First-principles data

crystal	space group	system	observed	functional	calculated band gap [eV]
zinc-blende cadmium sulphide (110)	#216	16.8 Å thick layer	bulk CdS (sphalerite, F-43m): band gap = 2.4 eV	PBE+D3(BJ)	1.35
VTaP2O10	#8	-	-	HSE06 hybrid DFT	3.08
Sn6CuAg5	#148	-	-	LAK	0.00
InS	P63/mmc	sheet, 1 layer	bulk InS (orthorhombic, Pnnm): band gap = 1.9 eV	PBE+D3(BJ)	1.88